DFT results

Task: estimate the LAK on r²SCAN geometries result for an O atom (bonded to 2 In and 1 Ga; 1.81 Å from the defect) at an O vacancy (charge +2; the missing O was bonded to 1 In, 1 Ga and 1 Zn; nearest metals In at 1.9 Å, Zn at 2.0 Å, Ga at 2.5 Å, Ga at 3.1 Å and Ga at 3.3 Å) in amorphous InGaZnO4 quenched at 270 K/ps (remark: such values missed their lab check; a learned potential made the glass).
Answer: C_Q(¹⁷O) 5.26 MHz

Experimentally, Si (Fd-3m) has a defect level above the valence band of 0.32 eV (single crystal, for Zr, double donor, interstitial Zr, DLTS).
Task: estimate the HISS result for the point defect Zr_i in elemental silicon (net spin moment: 2 μB for charge +2, 3 μB for charge +1) (remark: the spin is unsure; this method missed its lab check).
Answer: (2+/+) CTL above the VBM 0.45 eV and (2+/+) CTL below the CBM 0.96 eV

Q: What does rev-vdW-DF2//PBE0-D3(BJ) give for the gas-phase reaction NbH3Cp2 → NbH2(cyclo[CCHCHCHCH])Cp + H2 (remark: not checked against measurements)?
A: The ΔHr(T = 298 K) is 235.2 kJ mol⁻¹.

Q: What does B3LYP-D4/C-PCM give for the first transition state in the aqueous cleavage of the Si-O bond of Si(OSiH3)2(OH)-OSiH3 (a cluster model of SiO2) by water (helped by F⁻) (3 further explicit waters, etchant at 1 mol/L, associative path; at this point: Si-O forms)?
A: The Si–O(leaving group) distance is 1.687 Å, the imag. freq. (abs. value) is 113 cm^-1, the incipient Si–O bond length is 2.285 Å and the attack angle relative to the bond to the leaving group is 176 degrees.

Task: estimate the RPBE on r²SCAN geometries result for vacancy-mediated migration of Ru in zirconium(IV) carbide in Fm-3m, cubic (substituting for Zr, as a complex with a vacant Zr site) (remark: the same calculation in r2SCAN missed its lab check; a lower resting form isn't counted; a lower path may be missing).
Answer: diffusion activation energy at constant vacancy concentration 2.41 eV

Q: What does PBEsol on HSE06 geometries give for the point defect V_In in cubic diindium trioxide (charge +2, spin 3/2, on the In site with 6 O at a mean 2.19 Å, about C2 symmetry, nucleus: In with 6 O at 2.15 to 2.24 Å, 4.79 Å from the atom with the most spin) (remark: a lower, rearranged state exists; the state is in doubt; the ground state is unsure; not a gapped ground state in this method)?
A: The net spin within the atom's Voronoi cell is 0.000 electrons.

Task: estimate the r2SCAN meta-GGA result for Ge in Fd-3m (in shear on (111) along [-1-12], other stresses relaxed).
Answer: deformation energy (1.4% strain in shear) 0.6 meV atom⁻¹, deformation energy (3.5% strain in shear) 4.1 meV atom⁻¹, deformation energy (7% strain in shear) 17.1 meV atom⁻¹, deformation energy (10.5% strain in shear) 38.9 meV atom⁻¹, deformation energy (14% strain in shear) 69.5 meV atom⁻¹ and deformation energy (17.5% strain in shear) 107.7 meV atom⁻¹

Q: What does r2SCAN meta-GGA give for an O atom (bonded to 1 In and 3 Zn; 2.86 Å from the defect) at an O vacancy (charge 0; the missing O was bonded to 4 Zn; nearest metals Zn at 1.5 Å, Zn at 1.8 Å, Zn at 2.0 Å, Zn at 2.4 Å and Zn at 3.2 Å) in amorphous indium-zinc oxide (1:5 In:Zn) (remark: not checked against measurements; a learned potential made the glass; with the core hole its sign may differ)?
A: The ΔEB(O 1s, initial state) with respect to the pristine-film O average is 0.36 eV and the O 1s BE shift (initial state only, same atom, defective minus pristine) is 0.16 eV.